DFT results

r²SCAN+rVV10 run on CoGeTe₃ [R3̄] finished: average partial charge on cobalt by Bader partitioning = 0.21 e, average partial charge on germanium by Bader partitioning = 0.20 e, average partial charge on tellurium by Bader partitioning = -0.13 e
r²SCAN+rVV10 run on CaSe₂Te [P4/mmm] finished: average partial charge on calcium by Bader partitioning = 1.52 e, average partial charge on tellurium by Bader partitioning = 0.25 e, average partial charge on selenium by Bader partitioning = -0.89 e
r2SCAN meta-GGA run on CuMgZn₃ [Cmcm] finished: average partial charge on magnesium by Bader partitioning = 1.56 e, average partial charge on copper by Bader partitioning = -0.54 e, average partial charge on zinc by Bader partitioning = -0.34 e
r2SCAN meta-GGA run on BaIn₃Pd₂ [Cmcm] finished: average partial charge on barium by Bader partitioning = 1.20 e, average partial charge on palladium by Bader partitioning = -0.75 e, average partial charge on indium by Bader partitioning = 0.10 e
r2SCAN meta-GGA run on AlNiV [Cmcm] finished: average partial charge on vanadium by Bader partitioning = 0.46 e, average partial charge on nickel by Bader partitioning = -1.80 e, average partial charge on aluminum by Bader partitioning = 1.34 e
r²SCAN+rVV10 run on C₉H₂₁CuIN₃ [P1̄] finished: average partial charge on nitrogen by Bader partitioning = -1.24 e, average partial charge on hydrogen by Bader partitioning = 0.04 e, average partial charge on copper by Bader partitioning = 0.45 e, average partial charge on carbon by Bader partitioning = 0.33 e, average partial charge on iodine by Bader partitioning = -0.48 e
r2SCAN meta-GGA run on Ba₂CaF₁₂Zn₃ [R3̄m] finished: average partial charge on barium by Bader partitioning = 1.74 e, average partial charge on calcium by Bader partitioning = 1.74 e, average partial charge on zinc by Bader partitioning = 1.51 e, average partial charge on fluorine by Bader partitioning = -0.81 e
r2SCAN meta-GGA run on Ir₅Sc [Cmmm] finished: average partial charge on scandium by Bader partitioning = 1.64 e, average partial charge on iridium by Bader partitioning = -0.33 e
r2SCAN meta-GGA run on Ag₄O₈Pd₃Zn [C2/m] finished: average partial charge on silver by Bader partitioning = 0.52 e, average partial charge on zinc by Bader partitioning = 1.37 e, average partial charge on palladium by Bader partitioning = 1.35 e, average partial charge on oxygen by Bader partitioning = -0.94 e
r2SCAN meta-GGA run on B₂Gd₂GeO₈ [Pbcn] finished: average partial charge on gadolinium by Bader partitioning = 2.24 e, average partial charge on germanium by Bader partitioning = 2.47 e, average partial charge on boron by Bader partitioning = 2.42 e, average partial charge on oxygen by Bader partitioning = -1.48 e
r2SCAN meta-GGA run on La₅Pd [Cmmm] finished: average partial charge on lanthanum by Bader partitioning = 0.36 e, average partial charge on palladium by Bader partitioning = -1.79 e
r²SCAN+U run on MnO₄Sb [I4₁md] finished: average partial charge on manganese by Bader partitioning = 1.90 e, average partial charge on antimony by Bader partitioning = 3.11 e, average partial charge on oxygen by Bader partitioning = -1.25 e
r2SCAN meta-GGA run on Li₃PrSe₃ [R3̄] finished: average partial charge on lithium by Bader partitioning = 0.88 e, average partial charge on praseodymium by Bader partitioning = 1.90 e, average partial charge on selenium by Bader partitioning = -1.52 e
r2SCAN meta-GGA run on Al₅HfRu [P4/mmm] finished: average partial charge on hafnium by Bader partitioning = 0.98 e, average partial charge on ruthenium by Bader partitioning = -4.63 e, average partial charge on aluminum by Bader partitioning = 0.73 e
r2SCAN meta-GGA run on ZrCrMn [Imma] finished: average partial charge on zirconium by Bader partitioning = 1.16 e, average partial charge on chromium by Bader partitioning = -0.42 e, average partial charge on manganese by Bader partitioning = -0.74 e
r²SCAN+rVV10 run on C₁₁H₁₆Ag₄I₄N₄ [P2/c] finished: average partial charge on silver by Bader partitioning = 0.36 e, average partial charge on carbon by Bader partitioning = 0.40 e, average partial charge on nitrogen by Bader partitioning = -1.31 e, average partial charge on hydrogen by Bader partitioning = 0.06 e, average partial charge on iodine by Bader partitioning = -0.38 e
r²SCAN+rVV10 run on CuHfInTe₃ [P2₁/m] finished: average partial charge on copper by Bader partitioning = 0.14 e, average partial charge on indium by Bader partitioning = 0.58 e, average partial charge on hafnium by Bader partitioning = 1.80 e, average partial charge on tellurium by Bader partitioning = -0.84 e
r2SCAN meta-GGA run on NiPdZnZr [F4̄3m] finished: average partial charge on zirconium by Bader partitioning = 1.66 e, average partial charge on nickel by Bader partitioning = -0.67 e, average partial charge on palladium by Bader partitioning = -1.07 e, average partial charge on zinc by Bader partitioning = 0.08 e
r²SCAN+rVV10 run on Bi₄MgNi₂ [Cmcm] finished: average partial charge on magnesium by Bader partitioning = 1.53 e, average partial charge on nickel by Bader partitioning = -0.55 e, average partial charge on bismuth by Bader partitioning = -0.11 e
r²SCAN+rVV10 run on C14H12O8S [P-1] finished: average partial charge on carbon by Bader partitioning = 0.41 e, average partial charge on hydrogen by Bader partitioning = 0.09 e, average partial charge on oxygen by Bader partitioning = -1.17 e, average partial charge on sulfur by Bader partitioning = 2.52 e
r2SCAN meta-GGA run on Al₄La₂MgPd₃ [P4̄m2] finished: average partial charge on lanthanum by Bader partitioning = 1.50 e, average partial charge on magnesium by Bader partitioning = 1.44 e, average partial charge on palladium by Bader partitioning = -2.42 e, average partial charge on aluminum by Bader partitioning = 0.71 e
r2SCAN meta-GGA run on AlGe₆Pr₂ [C2/m] finished: average partial charge on praseodymium by Bader partitioning = 1.45 e, average partial charge on aluminum by Bader partitioning = 1.61 e, average partial charge on germanium by Bader partitioning = -0.75 e
r²SCAN+rVV10 run on C3H7FeN2O2S [P-1] finished: average partial charge on iron by Bader partitioning = 1.01 e, average partial charge on carbon by Bader partitioning = -0.01 e, average partial charge on oxygen by Bader partitioning = -0.44 e, average partial charge on nitrogen by Bader partitioning = 0.03 e, average partial charge on hydrogen by Bader partitioning = 0.02 e, average partial charge on sulfur by Bader partitioning = -0.32 e
r2SCAN meta-GGA run on Ba2PrNbO6 [P21/c] finished: average partial charge on barium by Bader partitioning = 1.58 e, average partial charge on praseodymium by Bader partitioning = 2.17 e, average partial charge on niobium by Bader partitioning = 2.87 e, average partial charge on oxygen by Bader partitioning = -1.37 e
r2SCAN meta-GGA run on Rh2CrGe [Fm-3m] finished: average partial charge on rhodium by Bader partitioning = -0.62 e, average partial charge on chromium by Bader partitioning = 0.95 e, average partial charge on germanium by Bader partitioning = 0.29 e
r²SCAN+rVV10 run on C₁₀H₂₂Cl₄N₂Pd [P2₁/c] finished: average partial charge on nitrogen by Bader partitioning = -1.11 e, average partial charge on hydrogen by Bader partitioning = 0.12 e, average partial charge on palladium by Bader partitioning = 0.66 e, average partial charge on carbon by Bader partitioning = 0.12 e, average partial charge on chlorine by Bader partitioning = -0.57 e
r2SCAN meta-GGA run on O₆Re₂Sb [C2/c] finished: average partial charge on rhenium by Bader partitioning = 2.37 e, average partial charge on antimony by Bader partitioning = 2.04 e, average partial charge on oxygen by Bader partitioning = -1.13 e
r²SCAN+rVV10 run on La2MgTe4 [I-42d] finished: average partial charge on lanthanum by Bader partitioning = 1.71 e, average partial charge on magnesium by Bader partitioning = 1.64 e, average partial charge on tellurium by Bader partitioning = -1.26 e
r²SCAN+rVV10 run on C₁₆H₁₈AuCl₂NO₂ [P1̄] finished: average partial charge on nitrogen by Bader partitioning = -1.29 e, average partial charge on hydrogen by Bader partitioning = 0.06 e, average partial charge on gold by Bader partitioning = 0.70 e, average partial charge on carbon by Bader partitioning = 0.15 e, average partial charge on oxygen by Bader partitioning = -1.23 e, average partial charge on chlorine by Bader partitioning = -0.25 e
r2SCAN meta-GGA run on Sc3NTe3 [P21/c] finished: average partial charge on scandium by Bader partitioning = 1.77 e, average partial charge on nitrogen by Bader partitioning = -1.76 e, average partial charge on tellurium by Bader partitioning = -1.19 e
r2SCAN meta-GGA run on Pd₂SiSr [Pmmn] finished: average partial charge on strontium by Bader partitioning = 1.42 e, average partial charge on palladium by Bader partitioning = -0.81 e, average partial charge on silicon by Bader partitioning = 0.20 e
r2SCAN meta-GGA run on Ba3MgGe2 [Ibam] finished: average partial charge on barium by Bader partitioning = 1.09 e, average partial charge on magnesium by Bader partitioning = 1.40 e, average partial charge on germanium by Bader partitioning = -2.34 e